## Mg₃ScAlSiO₈ in #8
HSE06 results
enthalpy of mixing ΔH_mix from the Cm end members Mg₃Sc₂SiO₈ and Mg₃Al₂SiO₈: 26.96 meV per atom